DFT results

Calculations on an N atom (bonded to 4 Ga at 1.88 to 1.98 Å; 2.8 Å from the defect's centre; 1.4 Å into the GaN from the interface at the Ga face (0001) of GaN) at an O vacancy with added F (charge +1; 1.0 Å into the amorphous SiO2 from the interface at the Ga face (0001) of GaN) in a stack of SiO2 on polar-face GaN with PBEsol ΔSCF on HSE06 geometries (remark: atoms' shifts narrowly missed their lab check; one small model of the interface) yield a N 1s CLS vs. the same atom with the defect absent of 1.08 eV, an initial-state term of ΔEB(N 1s) relative to the same atom in the defect-free model of 1.16 eV and a core-hole screening contribution to the N 1s shift with respect to the same atom in the absence of the defect of -0.08 eV.

With r2SCAN ΔSCF, we obtain for a N-on-B antisite adjacent to a Be dopant on a B site in h-BN in P6_3/mmc (at the measured lattice, charge -1, atom: N with 2 B at 1.40 Å and 1 Be at 1.54 Å, 1.5 Å from the defect) (remark: such values missed their lab check) a N 1s core-level shift relative to the perfect crystal of -2.45 eV, a N 1s initial-state CLS vs. defect-free bulk of -2.46 eV and a core-hole screening component of the nitrogen 1s XPS chemical shift vs. the defect-free crystal of 0.01 eV.

With r2SCAN ΔSCF on r2SCAN+rVV10 geometries, we obtain for an N atom (bonded to C and Mo; one of 2 alike) of intact adsorbed Mo(NtBu)2(NMe2)2 on amorphous SiO2 surface with F at an areal density of 4.1 atoms/nm² (surface coverage 0.69 nm⁻²) (remark: not checked against measurements; one small patch, and a learned potential made the glass; the surface is metastable, as it has a lower form) a core-level N 1s binding-energy shift (relative to N bonded to C and Mo in gaseous Mo(NtBu)2(NMe2)2) of 1.09 eV, an initial-state part of the N 1s shift (relative to N bonded to C and Mo in gaseous Mo(NtBu)2(NMe2)2) of 1.61 eV and a final-state (screening) part of the N 1s shift (relative to N bonded to C and Mo in gaseous Mo(NtBu)2(NMe2)2) of -0.52 eV.

With HSE06 ΔSCF on r2SCAN+rVV10 geometries, we obtain for an N atom (in C9H24HfN3; bonded to 2 C and Hf; one of 3 alike) of the adsorbed product of the step O-H* + Hf(NEtMe)4 → O-Hf(NEtMe)3* + HNEtMe on hydroxylated hexagonal (wurtzite) ZnO(10-10) with terminal OH at 3.0, bridging OH at 3.0 and H2O at 3.0 per nm² (surface coverage 0.75 nm⁻²) (remark: not checked against measurements; the product may have lower forms) a binding-energy offset of the N 1s photoemission line from that of N bonded to one Hf and 2 C in Hf(NMeEt)4 gas of -0.96 eV.

With r2SCAN ΔSCF on r2SCAN+rVV10 geometries, we obtain for an N atom (in H3N2; bonded to 2 H and N, and to Ti of the surface) of the adsorbed product of the step N2H4 → NHNH2* + H* (N2H4 dissociates at a bond to H) on bare (110)-oriented surface of rutile-structured TiO2 (surface coverage 0.87 nm⁻²) (remark: not checked against measurements; the product may have lower forms) a ΔEB(N 1s) relative to N coordinated by 2 H and one N in N2H4 gas of 0.44 eV, a N 1s BE shift due to initial-state effects (ref. N bound to 2 H and N in N2H4 vapour) of 2.90 eV and a final-state contribution to the N 1s core-level shift relative to N bonded to 2 H and N in gas-phase N2H4 of -2.46 eV.

Calculations on an N atom (bonded to 1 H at 1.01 Å and 2 Si at 1.72 to 1.73 Å; bonded to the added H; 0.4 Å into the amorphous Si3N4 from the interface) at interstitial H (charge 0; spin moment 1 μB; 0.3 Å into the Si from the interface) in a stack of Si3N4 on Si(001) with r2SCAN ΔSCF on HSE06 geometries (remark: atoms' shifts narrowly missed their lab check; one small model of the interface; the mean of any spin-split line; the H stays a proton, with its electrons on the stack's own atoms) yield a N 1s core-electron binding energy shift (ΔCEBE), zeroed at the interior average of the amorphous Si3N4 film without the defect of -0.20 eV.

With PBEsol ΔSCF on r2SCAN+rVV10 geometries, we obtain for an N atom (in C8H20HfN2; bonded to 2 C and Hf) of the adsorbed product of the step O-H* + O-Hf(NEt2)3* → (O)2Hf(NEt2)2* + HNEt2 (earlier: Hf(NEt2)4 binds at O-H and loses NEt2 as HNEt2) on surface-hydroxylated m-HfO2(-111) (2.3 OH_t and 2.3 OH_br per nm²) (surface coverage 0.76 nm⁻²) (remark: not checked against measurements; the product may have lower forms) a ΔBE(N 1s) relative to N bonded to 2 C and Hf in Hf(NEt2)4(g) of -0.20 eV.

Calculations on an N atom (bonded to 3 Si at 1.70 to 1.92 Å; 2.7 Å from the defect's centre; 1.0 Å into the amorphous Si3N4 from the interface) at an O vacancy (charge -1; spin moment 1 μB; 0.4 Å into the amorphous SiO2 from the interface) in a stack of SiO2 on Si3N4 with r2SCAN ΔSCF on HSE06 geometries (remark: atoms' shifts narrowly missed their lab check; one small model of the interface; the mean of any spin-split line; the carrier is trapped on other atoms nearby) yield a N 1s CLS vs. the same atom with the defect absent of -1.52 eV.

Calculations on an N atom (bonded to 3 Si at 1.70 to 1.74 Å; 2.4 Å from the defect's centre; 2.1 Å into the amorphous Si4O5N2 from the interface) at a Si dangling bond (backed by two N and one O) with added Cl (charge 0; 2.3 Å into the amorphous Si4O5N2 from the interface) in a stack of Si4O5N2-covered Si(001) with PBEsol ΔSCF on HSE06 geometries (remark: atoms' shifts narrowly missed their lab check; one small model of the interface) yield a N 1s core-electron binding energy shift (ΔCEBE), zeroed at the interior average of the amorphous Si4O5N2 film without the defect of -0.21 eV, an initial-state component of the N 1s binding-energy shift, referenced to the average peak position inside the pristine a-Si4O5N2 of -0.03 eV and a total minus initial-state N 1s BE shift, both measured from the mean line inside the amorphous Si4O5N2 with the defect absent of -0.18 eV.

Calculations on N on P's site next to O on P's site in zinc-blende GaP in F-43m (charge -1, atom: N with 4 Ga at 2.01 to 2.08 Å, part of the defect) with HSE06 ΔSCF on r2SCAN geometries (remark: such values missed their lab check; one k-point can split like atoms by about 0.3 eV) yield a N 1s binding energy minus that of nitrogen substituting for phosphorus in charge state 0 of -0.57 eV.

With HSE06 ΔSCF on r2SCAN geometries, we obtain for an Al-site vacancy adjacent to a Zr dopant on an Al site in AlN (charge -2, atom: N with 2 Al at 1.80 Å and 1 Zr at 1.93 Å, 1.9 Å from the defect) (remark: such values missed their lab check) a N 1s core-level shift relative to the perfect crystal of -2.08 eV.

Calculations on an N atom (in C6H17HfN2O; bonded to 2 C and Hf, and to Zr of the surface) of the adsorbed product of the step O-Hf(NEtMe)3* + H2O → O-Hf(NEtMe)2(OH)* + HNEtMe (earlier: Hf(NEtMe)4 binds at O-H and loses NEtMe as HNEtMe) on hydroxylated (-111) face of monoclinic-phase ZrO2 bearing 4.5 bridging OH groups per square nanometer (surface coverage 0.75 nm⁻²) with r2SCAN ΔSCF on r2SCAN+rVV10 geometries (remark: not checked against measurements; the product may have lower forms) yield a binding-energy offset of the N 1s photoemission line from that of N bonded to one Hf and 2 C in Hf(NMeEt)4 gas of -0.25 eV, an initial-state term ΔE_init of the N 1s binding-energy shift from N with 2 C and one Hf as nearest neighbours in Hf(NEtMe)4 vapour of 0.74 eV and a N 1s final-state shift vs. N bonded to 2 C and Hf in TEMAHf vapor of -0.99 eV.

With RPBE ΔSCF on r2SCAN+rVV10 geometries, we obtain for an N atom (in NH2; bonded to 2 H, and to 2 Pt of the surface) of the adsorbed product of the step NH3 → NH2* + H* (NH3 dissociates at a bond to H) on bare (111)-oriented platinum surface (surface coverage 0.94 nm⁻²) (remark: not checked against measurements; the program warned about the relaxation's electronic state; the product may have lower forms) a N 1s BE shift from N with 3 bonded H neighbors in NH3 vapor (WF of the adsorbate-free surface added) of -1.59 eV.

Calculations on an N atom (in C6H18N3Ti; bonded to 2 C and Ti, and to Y of the surface; one of 2 alike) of the adsorbed product of the step O-H* + Ti(NMe2)4 → O-Ti(NMe2)3* + HNMe2 on hydroxylated bixbyite Y2O3(111) surface with 3.1 bridging OH groups per nm² (surface coverage 0.52 nm⁻²) with r2SCAN ΔSCF on r2SCAN+rVV10 geometries (remark: not checked against measurements; the product may have lower forms) yield a N 1s CLS vs. N bonded to 2 C and Ti in gaseous tetrakis(dimethylamido)titanium(IV) of -0.58 eV, an initial-state part of the N 1s shift (relative to N bonded to 2 C and Ti in gaseous Ti(NMe2)4) of 0.25 eV and a final-state (screening) part of the N 1s shift (relative to N bonded to 2 C and Ti in gaseous Ti(NMe2)4) of -0.83 eV.

Calculations on an N atom (bonded to 2 C and Si, and to Si of the surface; one of 2 alike) of intact adsorbed SiH(NMe2)3 on clean β-Si3N4(0001) surface (surface coverage 0.67 nm⁻²) with HSE06 ΔSCF on r2SCAN+rVV10 geometries (remark: not checked against measurements; the surface is metastable, as it has a lower form; at best metastable, as a reacted form is lower) yield a N 1s core-electron binding energy shift (ΔCEBE) from N attached to 2 C and one Si in gaseous (Me2N)3SiH of 2.12 eV.

With r2SCAN ΔSCF on r2SCAN+rVV10 geometries, we obtain for an N atom (bonded to 2 C and Hf, and to Rh of the surface; one of 2 alike) of intact adsorbed HfCp(NMe2)3 on bare (111)-oriented rhodium surface (surface coverage 1.01 nm⁻²) (remark: not checked against measurements; partly dissociated, with a bond stretched by over 18%) a core-level N 1s binding-energy shift (relative to N bonded to 2 C and Hf in gaseous HfCp(NMe2)3, a mean over 3 such atoms, after adding the adsorbate-free surface's work function) of 0.90 eV, an initial-state part of the N 1s shift (relative to N bonded to 2 C and Hf in gaseous HfCp(NMe2)3, a mean over 3 such atoms, after adding the adsorbate-free surface's work function) of 3.17 eV and a final-state (screening) part of the N 1s shift (relative to N bonded to 2 C and Hf in gaseous HfCp(NMe2)3, a mean over 3 such atoms, after adding the adsorbate-free surface's work function) of -2.27 eV.